BaBeSiO4 in Cm | DFT-r2SCAN | net magnetic moment 0.00 μB/atom
copper silver selenide in C2/m | r2SCAN+rVV10 | net magnetic moment 0.00 μB/atom
aluminum arsenite in P6322 | r2SCAN+rVV10 | net magnetic moment 0.00 μB/atom
BaPb2F6 in P4mm | DFT-r2SCAN | net magnetic moment 0.00 μB/atom
Sm2Rh4InPb in P4/mmm | DFT-PBE (remark: 4f moments left out) | net magnetic moment 0.00 μB/atom
SrOs2O6 in Pmma | DFT-r2SCAN | net magnetic moment 0.00 μB/atom
Mn2NbSbO8 in Imm2 | DFT-PBE | net magnetic moment 0.00 μB/atom
AuTeBr8 in P-1 | r2SCAN+D4 | net magnetic moment 0.00 μB/atom